Calculated properties

- Ca₄LaSe₅, (001)-oriented film, ~15 Å thick ({100} of the parent cubic lattice), outermost Ca replaced by Zn: PBEsol computed bandgap 0.00 eV
- BaSrAg₂Te₂F₂ (space group No. 99), Cl on the F site (ClF), sublattice concentration 1/8: BEEF-vdW computed widest band gap in the vicinity of the Fermi level 1.560 eV, computed E_LUMO − E_HOMO 1.560 eV
- (10-11)-oriented Zr₃O₂ surface (space group No. 167), t_film = 11.5 Å: HSE06 (remark: doubtful: it includes the strain energy of another functional's geometry) surface energy σ 1.75 J m⁻²
- Na₂MoWIn₄F₁₂ (space group No. 139): N12 (remark: doubtful: it includes the strain energy of another functional's geometry) formation energy per atom -1.91 eV/atom
- (100)-oriented LaPt₂Zn₂ surface (space group No. 139), t_film = 6.0 Å: HSE06 (remark: doubtful) electron work function 3.73 eV
- La₃MnGa₃Ge₂ (space group No. 189): PBEsol (remark: not the ground state) formation energy per atom -0.60 eV/atom
- (10-10)-oriented beta-Nb₂C surface (space group No. 162), t_film = 20.2 Å: HSE06 density of electronic states g(E) within roughly 0.2 eV on either side of the Fermi level 0.363 states/eV per atom
- (11-20)-oriented LuCuO₂ surface (space group No. 166), t_film = 3.4 Å: r2SCAN electron affinity χ 2.46 eV
- CaRhGa3 (space group I4mm), (100) surface, 12.6 Å film: PBEsol (remark: doubtful: the cell's symmetry or starting geometry may have kept it from a lower structure) surface energy σ 1.13 J m⁻²
- (10-10)-oriented Mg₂PdGa₃ surface (space group No. 194), t_film = 9.0 Å: r2SCAN surface energy σ 0.74 J m⁻²
- Sn3Si4 (space group C2/m): LDA density of electronic states g(E) within roughly 0.4 eV on either side of the Fermi level 0.050 states/eV per atom
- Pd₅Cu₂Sb (space group No. 12), neutral Pd vacancy defect (VPd) (next to 8 Pd and 4 Sb), 32-atom simulation cell: HSE06 density of electronic states g(E) within roughly 0.4 eV on either side of the Fermi level 0.281 states/eV per atom